[LDA+U] CsCl-type NdCd (remark: doubtful: the run may have ended in a false, metastable or unconverged electronic or spin state): average volume per atom = 29 A^3/atom
[RPA@r2SCAN] Ni6SiGe in Fm-3m, cubic, (1,1) superlattice: E_form = -0.3 eV atom⁻¹